Simulation summary

cubic IrRuTi2 (space group Fm-3m) was studied in DFT-r2SCAN, where its interband ε2 (0.5 eV) equals 55, its interband ε2 (0.75 eV) equals 26, its interband ε2 (1 eV) equals 20, its interband ε2 (1.25 eV) equals 18, its interband ε2 (1.5 eV) equals 18 and its interband ε2 (2 eV) equals 27.
Within r2SCAN+rVV10, monoclinic La6Sb3AsP2 (space group C2/m) is found to have an interband ε2 (0.5 eV) of 8.5, an interband ε2 (0.75 eV) of 12, an interband ε2 (1 eV) of 11, an interband ε2 (1.25 eV) of 10, an interband ε2 (1.5 eV) of 10 and an interband ε2 (2 eV) of 7.9.
Within DFT-r2SCAN, orthorhombic Rh8La2As (space group Amm2) is found to have an interband ε2 (3 eV) of 14 and an interband ε2 (5 eV) of 7.2.
orthorhombic In2ZnRh2 (space group Immm) was studied in DFT-r2SCAN, where its interband ε2 (0.5 eV) equals 37, its interband ε2 (0.75 eV) equals 24, its interband ε2 (1 eV) equals 27, its interband ε2 (1.25 eV) equals 20, its interband ε2 (1.5 eV) equals 18 and its interband ε2 (2 eV) equals 14.
rhombohedral Ti5Ga2N3 (space group R-3m) was studied in DFT-r2SCAN, where its interband ε2 (3 eV) equals 11 and its interband ε2 (5 eV) equals 12.
Within DFT-r2SCAN, Mn2CoGe (space group P4/mmm) is found to have an interband ε2 (0.5 eV) of 27, an interband ε2 (0.75 eV) of 23, an interband ε2 (1 eV) of 25, an interband ε2 (1.25 eV) of 23, an interband ε2 (1.5 eV) of 21 and an interband ε2 (2 eV) of 16.
orthorhombic PtRh2Mo (space group Amm2) was studied in DFT-r2SCAN, where its interband ε2 (0.5 eV) equals 110, its interband ε2 (0.75 eV) equals 62, its interband ε2 (1 eV) equals 53, its interband ε2 (1.25 eV) equals 48, its interband ε2 (1.5 eV) equals 48 and its interband ε2 (2 eV) equals 49.
Within DFT-r2SCAN, orthorhombic AuCu3Y2 (space group Fmmm) is found to have an interband ε2 (0.5 eV) of 79, an interband ε2 (0.75 eV) of 55, an interband ε2 (1 eV) of 42, an interband ε2 (1.25 eV) of 25, an interband ε2 (1.5 eV) of 19 and an interband ε2 (2 eV) of 7.9.